First-principles data

AgAs$_2$LiSr$_2$ (P$\bar{6}$m2, no. 187) / MACE-MPA-0 (machine-learned potential) / volume 25 Å³ per atom
Cd$_7$S$_2$Se$_2$Te$_3$ (C2/m, no. 12) / DFT (PBEsol) / volume 24 Å³ per atom
MgTaIr2 (P4/mmm) / SevenNet-l3i5 (machine-learned potential) / volume 16 Å³ per atom
KP$_2$Pt$_2$ (I4/mmm, no. 139) / PET-MAD-S 1.6 (machine-learned potential) / volume 22 Å³ per atom